HgGa2PbBr4 (mercury gallium lead bromide) [C2/m] by r²SCAN+SOC → formation energy -0.69 eV per atom
magnesium wolframate [P21/c] by r²SCAN (remark: doubtful: two programs disagree under PBEsol) → formation energy -2.55 eV per atom [measured: MgWO4 (monoclinic, P2/c): formation enthalpy = -1515.9 kJ/mol (298.15 K)]
AgCu intermetallic [P4/nmm] by MS0 (remark: doubtful: it relaxed to a cell whose proportions differ from the given one's by over 8%) → formation energy 0.07 eV per atom
Ni6Cu2C (nickel copper carbide) [Fm-3m] by GGA-PBEsol → formation energy -0.01 eV per atom
Na4Ca4AsP3 [P-43m] by GGA-PBEsol → formation energy -0.82 eV per atom
LiZrPdAl intermetallic [F-43m] by r²SCAN → formation energy -0.69 eV per atom
KRb2F3 [I4/mmm] by LDA (remark: doubtful: it relaxed to a cell whose proportions differ from the given one's by over 8%) → formation energy -2.53 eV per atom
V2PdAuS4 (vanadium palladium gold sulfide) [P-3m1] by r²SCAN+SOC → formation energy -0.85 eV per atom
Ru3TiAl2 intermetallic [P-3m1] by r²SCAN → formation energy -0.82 eV per atom
Ca2Br3F [Pn-3m] by GGA-PBEsol → formation energy -2.36 eV per atom
Cd3HgSSeTe2 [Amm2] by HSE → formation energy -0.53 eV per atom
rocksalt strontium monoxide by HSE (remark: doubtful: it includes the strain energy of another functional's geometry) → formation energy -2.76 eV per atom [measured: formation enthalpy = -589.1 kJ/mol (298 K)]
Sr3Zn2P4 [C2/m] by PBEsol+D3(BJ) (remark: doubtful: it includes the strain energy of another functional's geometry) → formation energy -0.89 eV per atom
ruthenium monoboride [P63/mmc] by GGA-PBEsol → formation energy -0.28 eV per atom
La2NiCuGe2 (lanthanum nickel copper germanide) [P-6m2] by GGA-PBEsol → formation energy -0.70 eV per atom
InHCl2 [R-3m] by LDA → formation energy -0.73 eV per atom
La6N4SeS [C2/m] by LDA → formation energy -1.81 eV per atom
CsLiCdS2 [I-4m2] by r²SCAN → formation energy -1.27 eV per atom
NaLiMg2B2N4 [C222] by BLYP → formation energy -1.02 eV per atom
Ti3Mo [Immm] by MS0 (remark: doubtful: it includes the strain energy of another functional's geometry) → formation energy -0.04 eV per atom
rocksalt hafnium(IV) carbide by HSE (remark: doubtful: it includes the strain energy of another functional's geometry) → formation energy -1.06 eV per atom [measured: formation enthalpy = -226 kJ/mol (298 K)]
Mg3IrAu2 [P4/mmm] by r²SCAN → formation energy -0.53 eV per atom
NaCu3O2 (sodium copper oxide) [P2] by r²SCAN → formation energy -0.73 eV per atom
HfAg2In intermetallic [Fm-3m] by PET-OMAD-S (machine-learned potential) → formation energy -0.09 eV per atom